Computed values

| Compound | Symmetry | Case | Method | Spin population summed over all As atoms [electrons] | Spin population summed over all C atoms [electrons] | Spin population summed over all N atoms [electrons] | Spin population summed over all Si atoms [electrons] |
|---|---|---|---|---|---|---|---|
| 4H-CSi | P63mc | complex formed by arsenic on the silicon site and nitrogen on the carbon site, 4H host, C-sublattice h site and Si-sublattice k site, +1 charge state, spin-1/2, near-Cs symmetry | HSE06 | 0.39 | 0.23 | 0.24 | 0.14 |